Compound & Space group & System & Theory & Remark & Result \\
\hline
cubic CrNi$_4$Zr & F$\bar{4}$3m & neutral Ni-on-Zr antisite, 24 atoms per supercell & DFT-r2SCAN & not the ground state & average DOS within approximately ±0.4 eV of the Fermi level 0.925 states/eV per atom; spin polarization near the Fermi level -23.07 %; total magnetic moment per cell 22.82 Bohr magnetons; largest local magnetic moment (spin contribution) 3.526 Bohr magnetons \\
tetragonal Hf$_4$PdPt & P4/mmm & - & WC & - & average DOS within approximately ±0.4 eV of the Fermi level 0.619 states/eV per atom \\